Computed values

According to r2SCAN+U, Ni$_6$OF$_{11}$ in Cm has a calculated energy band gap of 1.4 eV.
At the HSE06 level, uklonskovite (NaMg(SO$_4$)F·2H$_2$O) shows a calculated energy band gap of 7.2 eV.
At the HSE06 level, CrTeS$_4$ in P2/m shows a calculated energy band gap of 0.1 eV.
At the HSE06 level, HfPd$_2$Au$_4$ in C2/m shows a calculated energy band gap of 0.0 eV.
At the HSE06 level, Bi$_3$MnS$_6$ in P2$_1$/m shows a calculated energy band gap of 1.1 eV.
At the r2SCAN+U level, UAg3Br2F6 in C2/m, #12 shows a calculated energy band gap of 2.0 eV.
At the HSE06 level, Ti$_{15}$NbO$_{32}$ in P-4m2 shows a calculated energy band gap of 0.0 eV.
At the r²SCAN level, Sr$_2$NiPt$_4$Si$_3$ in P-4m2 shows a calculated energy band gap of 0.0 eV.
At the HSE06 level, RbKNaH$_3$ in P2$_1$/m shows a calculated energy band gap of 4.1 eV.
According to r2SCAN+U, Gd2CuPo2O6(SO4)2 in P-1 has a calculated energy band gap of 2.6 eV.
At the HSE06 level, CeNdGeCl2 in P3m1 (remark: 4f levels left out) shows a calculated energy band gap of 0.6 eV.
At the HSE06 level, Rh$_2$Pt$_9$Zn in P4/mmm shows a calculated energy band gap of 0.0 eV.
At the r2SCAN+rVV10 level, C$_{15}$H$_{10}$ClNO$_2$ in P-1 shows a calculated energy band gap of 1.8 eV.
According to HSE06, Ba6Pt3Sb in P21/m has a calculated energy band gap of 0.0 eV.
At the r2SCAN+U level, Fr$_2$CoF$_5$ in Pmmm shows a calculated energy band gap of 2.4 eV.
According to r²SCAN, TmCoIn5 in P4/mmm (remark: 4f levels left out) has a calculated energy band gap of 0.0 eV.
According to HSE06, Na3PO3Se in R3c has a calculated energy band gap of 4.9 eV.
According to GW (G₀W₀@r2SCAN), LuBiO4 in P2/c has a calculated energy band gap of 2.0 eV.
At the HSE06 level, Na4CuAuAs2 in C2/m shows a calculated energy band gap of 1.1 eV.
According to HSE06, Cs$_3$(B$_{12}$H$_{12}$)At in R-3m has a calculated energy band gap of 5.2 eV.
According to HSE06, Sr$_8$P$_5$F in I-4 has a calculated energy band gap of 1.7 eV.
At the HSE06 level, Rb$_2$CuVBr$_6$ in P-3m1 shows a calculated energy band gap of 1.4 eV.
At the HSE06 level, TlErMgBr6 in P-31c (remark: 4f levels left out) shows a calculated energy band gap of 4.6 eV.
According to HSE06, Rb$_3$Ag$_2$VBr$_9$ in P-3m1 has a calculated energy band gap of 0.0 eV.
According to HSE06, marinite Li$_2$Fe(SO$_4$)$_2$ has a calculated energy band gap of 4.2 eV.
According to HSE06, Cs3HS2O8 in C2/m has a calculated energy band gap of 7.2 eV.
According to HSE06, Na$_4$U$_3$TiN$_8$ in C2 has a calculated energy band gap of 2.4 eV.
At the r2SCAN+rVV10 level, BaCaPb$_2$Cl$_8$ in Pmmm shows a calculated energy band gap of 3.7 eV.
According to r²SCAN, Sc2NbAlB8 in P6/mmm has a calculated energy band gap of 0.0 eV.
At the r²SCAN level, Y$_3$Pd$_7$ in C2/m shows a calculated energy band gap of 0.0 eV.
According to HSE06, FePd$_8$Au$_2$ in C2/m has a calculated energy band gap of 0.0 eV.
According to r2SCAN+U+rVV10, CuSb$_2$F$_8$ in C2/m has a calculated energy band gap of 2.2 eV.